First-principles data

Calculations on TiTaNb2N4 (P3m1) with r²SCAN yield a D(E) averaged from about 0.4 eV below to about 0.4 eV above EF of 0.292 states/eV per atom.
Calculations on a Vac_Cd× center in AuCd (R3̄m) (32-atom cell) with GGA-PBEsol yield a D(E) averaged from about 0.4 eV below to about 0.4 eV above EF of 0.295 states/eV per atom.
With PBE+D3(BJ), we obtain for TaTi₂SnSe₈ (P2/m) a D(E) averaged from about 0.4 eV below to about 0.4 eV above EF of 0.362 states/eV per atom.
Calculations on substitutional vanadium on the zirconium site (site 5 of 6) in Zr₆Co₄GeSi₅ (Cm) (16.7% V) with DFT-LDA yield a D(E) averaged from about 0.4 eV below to about 0.4 eV above EF of 0.723 states/eV per atom.
With DFT-LDA, we obtain for TaMoS₂Se₂ (P3m1) (under -1.5% of biaxial strain in the (0001) plane) (remark: doubtful: the average over energy may be far from the value at the Fermi level itself, and can even change the other way) a D(E) averaged from about 0.4 eV below to about 0.4 eV above EF of 0.360 states/eV per atom.
Calculations on F substituting for O (next to 1 Pt and 2 Ru) in RuPtO4 (Cmmm) (1 in 16) with GGA-PBE yield a D(E) averaged from about 0.4 eV below to about 0.4 eV above EF of 0.545 states/eV per atom.
Calculations on a Fe_Co× center in Co₃Fe (Pm3̄m) (32-atom cell) with GGA-PBEsol yield a D(E) averaged from about 0.4 eV below to about 0.4 eV above EF of 1.202 states/eV per atom, a spin polarisation near the Fermi level of -35.52 %, a total magnetic moment per cell of 58.51 μ_B and a largest local magnetic moment (spin contribution) of 2.492 μ_B.
With r²SCAN, we obtain for a C_N center in NbZrN₂ (P6̄m2) (1 in 18) a D(E) averaged from about 0.4 eV below to about 0.4 eV above EF of 0.379 states/eV per atom.
Calculations on ZrPtS₂Se₂ (P3m1) with DFT-LDA yield a D(E) averaged from about 0.4 eV below to about 0.4 eV above EF of 0.142 states/eV per atom.
With WC, we obtain for a Nb_Ti center in δ-TiN (12.5% Nb) a D(E) averaged from about 0.4 eV below to about 0.4 eV above EF of 0.395 states/eV per atom.
With GGA-PBE, we obtain for CoNiSn₄ (P4/mmm) a D(E) averaged from about 0.4 eV below to about 0.4 eV above EF of 0.505 states/eV per atom.
With rev-vdW-DF2, we obtain for AgCd2AlTe4 (Pmm2) a D(E) averaged from about 0.4 eV below to about 0.4 eV above EF of 0.044 states/eV per atom.
Calculations on Li2AgIn (F-43m) with WC yield a D(E) averaged from about 0.4 eV below to about 0.4 eV above EF of 0.334 states/eV per atom.
With DFT-LDA, we obtain for TiW₂SnS₈ (C2/m) a D(E) averaged from about 0.4 eV below to about 0.4 eV above EF of 0.421 states/eV per atom.
With rev-vdW-DF2, we obtain for a Ta_W center in NbWSe₂Te₂ (P6̄m2) (1 in 4) (remark: doubtful) a D(E) averaged from about 0.4 eV below to about 0.4 eV above EF of 0.541 states/eV per atom.
With r²SCAN, we obtain for a Mo_Nb center (next to 6 S) in NbSSe (P6̄m2) (1 in 8) a D(E) averaged from about 0.4 eV below to about 0.4 eV above EF of 0.611 states/eV per atom.
With LAK, we obtain for Hf5CP2N2 (Cm) a D(E) averaged from about 0.4 eV below to about 0.4 eV above EF of 0.300 states/eV per atom.
Calculations on Co₃Ag₃Sb₂ (P4mm) with GGA-PBEsol yield a D(E) averaged from about 0.4 eV below to about 0.4 eV above EF of 0.883 states/eV per atom, a spin polarisation near the Fermi level of -45.76 % and a largest local magnetic moment (spin contribution) of 1.605 μ_B.
Calculations on an Ag_Cu center (site 1 of 3) in AlCu (P1̄) (6.67% Ag) with GGA-PBEsol yield a D(E) averaged from about 0.4 eV below to about 0.4 eV above EF of 0.197 states/eV per atom.
Calculations on Ti8C5 (R-3m) with AM05 yield a D(E) averaged from about 0.4 eV below to about 0.4 eV above EF of 0.494 states/eV per atom.
Calculations on an In_Si center (site 1 of 2) in TiNiSi₂ (Pmm2) (1 in 16) with r²SCAN yield a D(E) averaged from about 0.4 eV below to about 0.4 eV above EF of 0.482 states/eV per atom.
With r²SCAN, we obtain for a Vac_Sn× center (next to 1 Ge and 3 Sn) in ordered Sn₀.₅Ge₀.₂₅Si₀.₂₅ (P3m1) (32-atom cell) a D(E) averaged from about 0.4 eV below to about 0.4 eV above EF of 0.249 states/eV per atom.
Calculations on Au₂In₃Sb (R3m) (under +2% of biaxial strain in the (0001) plane (on the ordered crystal's own axes)) with PBE+D3(BJ) (remark: doubtful) yield a D(E) averaged from about 0.4 eV below to about 0.4 eV above EF of 0.331 states/eV per atom.
Calculations on a Vac_Al× center (12-fold site) in IrCuAl₂ (Cmme) (32-atom cell) with r2SCAN+SOC yield a D(E) averaged from about 0.4 eV below to about 0.4 eV above EF of 0.209 states/eV per atom.
Calculations on VWCo₂Si₂ (Pmc2₁) with GGA-PBE yield a D(E) averaged from about 0.4 eV below to about 0.4 eV above EF of 0.715 states/eV per atom.
With DFT-LDA, we obtain for a Cᵢ× center in BaAl₂ (Fd3̄m) (24-atom cell) a D(E) averaged from about 0.4 eV below to about 0.4 eV above EF of 0.451 states/eV per atom.
With DFT-LDA, we obtain for antifluorite Rh₂P a D(E) averaged from about 0.4 eV below to about 0.4 eV above EF of 0.360 states/eV per atom.
Calculations on CoNi₂S₄ (Fddd) with optB88-vdW yield a D(E) averaged from about 0.4 eV below to about 0.4 eV above EF of 0.503 states/eV per atom.
Calculations on CsCl-type LaZn (Pm3̄m) with r²SCAN yield a D(E) averaged from about 0.4 eV below to about 0.4 eV above EF of 0.934 states/eV per atom.
Calculations on O substituting for N in Zr3CN2 (I4/mmm) (25% O) with LAK yield a D(E) averaged from about 0.4 eV below to about 0.4 eV above EF of 0.268 states/eV per atom.
With GGA-PBEsol, we obtain for a neutral Nb vacancy in D022 NbPd3 (I4/mmm) (36-atom cell) a D(E) averaged from about 0.4 eV below to about 0.4 eV above EF of 0.573 states/eV per atom.
Calculations on Cu5Au4Zn3 (P321) with GGA-PBEsol yield a D(E) averaged from about 0.4 eV below to about 0.4 eV above EF of 0.300 states/eV per atom.